DFT results

| Crystal | Space group | Case | Theory | Result | measured |
|---|---|---|---|---|---|
| Ni2Co2RuSi10 | #107 | at 12 GPa | DFT (PBEsol) | D(E) averaged from about 0.4 eV below to about 0.4 eV above EF 0.256 states/eV per atom | - |
| ordered Ba0.5Ca0.5ZrO3 | #6 | - | MACE-MPA-0 (machine-learned potential) | E_form -3.3 eV per atom | - |
| BiScO2Te | #107 | fixed ScBiO2Se cell | MACE-MPA-0+D3(BJ) (machine-learned potential) | lowest optical phonon frequency at Γ (imaginary shown as negative) 96.74 cm^-1 | - |
| ordered CuMnAs0.5Sb0.5 | #99 | - | DFT (PBEsol) | magnetic moment 0.0 μB/atom | - |
| Al2YLaO6 | #155 | uniaxial strain ε = -1.2% along [0001] | DFT (PBEsol) | effective mass of electrons 1.27 m₀ | - |
| ordered GeS0.25Se0.625Te0.125 | #6 | uniaxial strain ε = -2% along [100] | r2SCAN meta-GGA | hole effective mass (harmonic mean over directions) 0.400 m₀ | - |
| ordered Cd0.5Zn0.5Te | #115 | - | HSE06@PBE | calculated smallest direct gap 1.730 eV | - |
| SrCaTi2O6 | P4/mmm | - | DFT (PBEsol) | G_Hill 112.6 GPa; aggregate Young's modulus Y (VRH) 281.5 GPa; c11 356.0 GPa; c12 105.7 GPa; c13 102.4 GPa | - |
| defect chalcopyrite Al2CdTe4 | - | uniaxial strain ε = -1% along [100] | DFT (PBE) | atomic volume 34 A^3/atom | - |
| ordered Cd0.5Zn0.5Se | #160 | - | PET-MAD-S 1.6 (machine-learned potential) | G_Hill 20.10 GPa; aggregate Young's modulus Y (VRH) 53.51 GPa; c11 81.92 GPa; c12 36.47 GPa; c13 36.11 GPa; c33 95.98 GPa | - |
| cubic perovskite TiBaO3 | - | - | DFT (PBEsol) | calculated E_gap 1.7 eV | band gap = 3.41 eV (thermal gap from high-temperature equilibrium conductivity (above 600 C), conductivity minimum vs PO2) |
| hcp Y | #194 | - | RPBE | in-plane ρλ product 15.22 10⁻¹⁶ Ω m²; c-axis resistivity–mean free path product 6.341 10⁻¹⁶ Ω m² | - |
| SbBN2 | #187 | - | rVV10 | atomic volume 13 A^3/atom | - |
| AuCu5I6 | P3m1 | +1% biaxial strain in the (11-20) plane | GFN1-xTB (tight binding) | atomic volume 31 A^3/atom | - |
| Y3AlO6 | R3 | - | SevenNet-0 (machine-learned potential) | atomic volume 13 A^3/atom | - |
| ZnPdTi2 | #123 | - | DFT (PBEsol) | D(E) averaged from about 0.2 eV below to about 0.2 eV above EF 1.043 states/eV per atom; mean magnitude of the group velocity on the Fermi surface 2.727 10⁵ m/s | - |